1. low-density amorphous InGaZnO₄ (4.75 g/cm³) with one O atom replaced by Cl: DFT (r2SCAN) (remark: a learned potential made the glass; not checked against measurements; the sites that gave a value needn't be typical) std. dev. of ΔEr among sites (O vacancy filling, reactant ½Cl₂, charge state 0 to +1, Fermi level at the CB minimum) 0.38 eV, std. dev. of ΔEr among sites (O vacancy filling, reactant ½Cl₂, charge state +2 to +1, Fermi level at the CB minimum) 0.83 eV
2. substitutional chlorine impurity (Cl_O) in an amorphous oxide of Ga and Zn in the atomic ratio 1:5: DFT (r2SCAN) (remark: a learned potential made the glass; not checked against measurements) std. dev. of ΔEr among sites (O vacancy filling, reactant ½Cl₂, charge state 0 to +1, Fermi level at the CB minimum) 0.54 eV, std. dev. of ΔEr among sites (O vacancy filling, reactant ½Cl₂, charge state +2 to +1, Fermi level at the CB minimum) 0.61 eV